a fit to the RPA's screening (on r2SCAN's bands) run on cubic CsK₂Sb finished: inverse screening length μ = 1.07 Å⁻¹
r2SCAN meta-GGA run on RhHf7Zr8O32 (space group P1) finished: bulk modulus B0 = 195 GPa
r2SCAN meta-GGA run on TiTa₂W₈ (space group C2/m) finished: elastic shear modulus = 109 GPa, modulus of elasticity = 290 GPa
r2SCAN+rVV10 run on HgTl2 (space group I4/mmm) finished: bulk modulus B0 = 37 GPa